Calculated properties

According to LDA on rescaled PBEsol geometries, the (650) surface plane of iridium (Fm-3m, #225) (unreconstructed, vicinal to (110)) (remark: not checked against measurements) has a work function of 5.27 eV. As measured, Ir (fcc, Fm-3m) has a work function of 5.27 eV.